Simulation summary

PBEsol+D3(BJ) predicts that a (10-10)-oriented film of CdTe (thickness of about 12 Å, with substitution of the outermost Te by S) has an electron affinity of 4.7 eV. DFT-PBE gives the (110) surface plane of ZrGeTe$_{4}$ [Cmc2$_{1}$, no. 36] (11.5-Å-thick slab) an electron affinity of 4.3 eV.